* beryllium nickel oxide BeNiO₃ (P6₃/mmc, #194), temperature: 600, bands: hse06, doping: 21: r2SCAN's bands fitted to HSE06's (with spin-orbit coupling) band gap (+) or band overlap (−) of the band structure used, in HSE06 with SOC 1.43 eV
* Au2SbAsTe2 (P21/c), temperature: 600, bands: hse06, doping: 19: r2SCAN's bands fitted to HSE06's (with spin-orbit coupling) band gap (+) or band overlap (−) of the band structure used, in HSE06 with SOC 0.53 eV
* cesium sodium tin antimonide CsNaSn₂Sb₂ (P3m1, #156), temperature: 600, bands: hse06, doping: 19: r2SCAN's bands fitted to HSE06's (with spin-orbit coupling) band gap (+) or band overlap (−) of the band structure used, in HSE06 with SOC 0.34 eV
* K₂Pd intermetallic (I4/mmm, #139): r2SCAN's bands fitted to HSE06's (with spin-orbit coupling) band gap (+) or band overlap (−) of the band structure used, in HSE06 with SOC -0.85 eV
* indium gallium nitride In₅Ga₂N₇ (P3₁, #144), temperature: 600, bands: hse06, doping: 19: r2SCAN's bands fitted to HSE06's (with spin-orbit coupling) band gap (+) or band overlap (−) of the band structure used, in HSE06 with SOC 1.01 eV
* TiS₂ (titanium disulphide) (Cmce, #64), temperature: 600, bands: hse06, doping: 21: r2SCAN's bands fitted to HSE06's (with spin-orbit coupling) band gap (+) or band overlap (−) of the band structure used, in HSE06 with SOC 0.43 eV
* KSbTe2 (R-3m), temperature: 600, bands: hse06, doping: 21: r2SCAN's bands fitted to HSE06's (with spin-orbit coupling) band gap (+) or band overlap (−) of the band structure used, in HSE06 with SOC 1.03 eV
* K₃SbTe₃ (P2₁3, #198), temperature: 600, bands: hse06, doping: 21: r2SCAN's bands fitted to HSE06's (with spin-orbit coupling) band gap (+) or band overlap (−) of the band structure used, in HSE06 with SOC 2.17 eV